Within PBEsol at r2SCAN's lattice, Zn on Ga's site next to interstitial Li in zinc-blende GaAs (F-43m) (charge 0, C2v symmetry) is found to have an average distance between the defect Li and its 4 neighbouring As atoms in a supercell of 64 lattice sites sampled at a single k-point of 2.501 Å.